Simulation summary

formula; symmetry; functional; energy of formation [eV/atom]
C10 Ca3 Cr1 Fe4 Lu2; No. 38; PBEsol; -0.1
Mn2 O7 W1; No. 4; r²SCAN+U+rVV10; -2.0